DFT results

Crystal & System & Functional & Remark & Vertical photoluminescence energy for electron capture at charge +1 [eV] & Vertical photoionisation energy for electron release from charge state 0 [eV] \\
\hline
monoclinic HfO$_{2}$ & carbon at the oxygen position, on the O site with 3 Hf neighbours at a mean 2.08 Å, net spin 1 μB at charge +1 and 0 μB at charge 0, in a metastable form at charge 0 & HISS & it has rearranged away from the named sites; one charge is never the lowest (negative U); such values missed their lab check & 0.99 & 4.03 \\